We ran PBEsol + Landauer transport on the Σ41 (910)[001] symmetric tilt grain boundary in bcc W (remark: the same calculation in r2SCAN missed its lab check) and found that its resistance–area product (RA) is 0.524 fΩ m², its mean electron reflectivity is 33.5 % and its Landauer conductance per unit area is 0.6391 ×10¹⁵ S/m².

We ran r²SCAN + Landauer transport on the Σ43 (335)[1-10] symmetric tilt grain boundary in fcc Ir (remark: this method missed its lab check) and found that its resistance–area product (RA) is 0.598 fΩ m², its mean electron reflectivity is 54.0 % and its Landauer conductance per unit area is 0.9032 ×10¹⁵ S/m².